Within HSE06, a film with its surfaces parallel to the (100) planes of Cu<sub>8</sub>Al (~8 Å thick ({110} of the parent cubic lattice), outermost Cu replaced by Ni) (remark: doubtful) is found to have a density of electronic states g(E) within roughly 0.2 eV on either side of the Fermi level of 0.337 states/eV per atom.
The (110) surface plane of L21 YAu<sub>2</sub>In (9.7 Å thick film) was studied in r2SCAN+SOC, where its density of electronic states g(E) within roughly 0.2 eV on either side of the Fermi level equals 0.499 states/eV per atom.
Ti3Nb2Al2 (space group R-3m) was studied in PBEsol, where its density of electronic states g(E) within roughly 0.2 eV on either side of the Fermi level equals 1.185 states/eV per atom, its G<sub>VRH</sub> equals 39.77 GPa, its modulus of elasticity (Hill average) equals 108.7 GPa, its elastic modulus C<sub>11</sub> equals 189.1 GPa, its elastic modulus C<sub>12</sub> equals 127.6 GPa and its elastic modulus C<sub>13</sub> equals 85.75 GPa.
Within LDA, SbVS<sub>4</sub> (space group P2/m, No. 10) is found to have a density of electronic states g(E) within roughly 0.2 eV on either side of the Fermi level of 0.399 states/eV per atom.
CaRhSb2 (space group P4/nmm) was studied in WC (remark: doubtful), where its density of electronic states g(E) within roughly 0.2 eV on either side of the Fermi level equals 0.719 states/eV per atom.
The (101) surface plane of HfTi<sub>2</sub>Al<sub>4</sub> (space group I4/mmm, No. 139) (8.3 Å thick film) was studied in SOGGA, where its density of electronic states g(E) within roughly 0.2 eV on either side of the Fermi level equals 0.834 states/eV per atom.
A 2D slab of TaCoTe<sub>2</sub> (space group P2<sub>1</sub>/c, No. 14) (2L) was studied in r2SCAN+rVV10, where its density of electronic states g(E) within roughly 0.2 eV on either side of the Fermi level equals 0.454 states/eV per atom.
Within r2SCAN, the (110) surface plane of La<sub>3</sub>ScZn<sub>4</sub> (space group P4/mmm, No. 123) (12.3 Å thick film) is found to have a density of electronic states g(E) within roughly 0.2 eV on either side of the Fermi level of 0.923 states/eV per atom.
Within WC, Rh3NiAl6 (space group P3m1) is found to have a density of electronic states g(E) within roughly 0.2 eV on either side of the Fermi level of 0.504 states/eV per atom.
The (110) surface plane of Sc<sub>2</sub>IrPt (space group P4/mmm, No. 123) (6.8 Å thick film) was studied in N12 (remark: doubtful), where its density of electronic states g(E) within roughly 0.2 eV on either side of the Fermi level equals 0.640 states/eV per atom.
Within PBEsol, the (11-20) surface of Ti2V2CN3 (space group R-3m) (4.4 Å film) is found to have a density of electronic states g(E) within roughly 0.2 eV on either side of the Fermi level of 0.594 states/eV per atom.
The (100) surface plane of Fe3C-type Pt<sub>3</sub>Si (5.5 Å thick film) was studied in r2SCAN+rVV10, where its density of electronic states g(E) within roughly 0.2 eV on either side of the Fermi level equals 0.665 states/eV per atom.
Within HSE06, the (100) surface plane of CaCu<sub>2</sub>GaGe (space group Imm2, No. 44) (12.0 Å thick film) is found to have a density of electronic states g(E) within roughly 0.2 eV on either side of the Fermi level of 0.216 states/eV per atom.
Within PBEsol, the (100) surface plane of Hf<sub>2</sub>NiZnN (space group P4/nmm, No. 129) (8.5 Å thick film) is found to have a density of electronic states g(E) within roughly 0.2 eV on either side of the Fermi level of 0.448 states/eV per atom.
Within PBEsol, the (11-20) surface of Pt2NiSi4 (space group R-3m) (3.8 Å film) is found to have a density of electronic states g(E) within roughly 0.2 eV on either side of the Fermi level of 0.349 states/eV per atom.
Within r2SCAN+SOC, Mg<sub>3</sub>AgCu<sub>2</sub> (space group P4/mmm, No. 123) is found to have a density of electronic states g(E) within roughly 0.2 eV on either side of the Fermi level of 0.308 states/eV per atom.
Within r2SCAN, the (010) surface plane of TiMo (space group Pmmn, No. 59) (4.4 Å thick film) is found to have a density of electronic states g(E) within roughly 0.2 eV on either side of the Fermi level of 1.139 states/eV per atom.
The (110) surface plane of DyHg (space group Pm-3m, No. 221) (5.2 Å thick film) was studied in LDA (VWN), where its density of electronic states g(E) within roughly 0.2 eV on either side of the Fermi level equals 9.233 states/eV per atom, its spin polarization near the Fermi level equals -89.26 % and its maximum local spin moment equals 4.525 μ_B.
Ti<sub>3</sub>GaC (space group P4/mbm, No. 127) was studied in LDA, where its density of electronic states g(E) within roughly 0.2 eV on either side of the Fermi level equals 0.634 states/eV per atom.
The (11-20) surface of Mn2Fe4Ni (space group R-3m) (6.0 Å film) was studied in PBEsol (remark: doubtful), where its density of electronic states g(E) within roughly 0.2 eV on either side of the Fermi level equals 1.381 states/eV per atom, its spin polarization near the Fermi level equals 2.51 % and its maximum local spin moment equals 3.107 μ_B.
The (001) surface plane of Cr<sub>2</sub>Hf<sub>2</sub>C<sub>3</sub> (space group C2/m, No. 12) (9.7 Å thick film) was studied in PBEsol, where its density of electronic states g(E) within roughly 0.2 eV on either side of the Fermi level equals 0.634 states/eV per atom, its spin polarization near the Fermi level equals -13.71 % and its maximum local spin moment equals 1.086 μ_B.
The (100) surface of Y3InS (space group Cmcm) (5.8 Å film) was studied in HISS, where its density of electronic states g(E) within roughly 0.2 eV on either side of the Fermi level equals 0.667 states/eV per atom.
Within TASK, the (100) surface of BaAl2Sn2 (space group I4/mmm) (4.7 Å film) (remark: doubtful) is found to have a density of electronic states g(E) within roughly 0.2 eV on either side of the Fermi level of 0.269 states/eV per atom.
The (001) surface plane of Zr<sub>4</sub>CuSe<sub>4</sub>S<sub>4</sub> (space group F-43m, No. 216) (15.6 Å thick film) was studied in r2SCAN+SOC, where its density of electronic states g(E) within roughly 0.2 eV on either side of the Fermi level equals 0.249 states/eV per atom.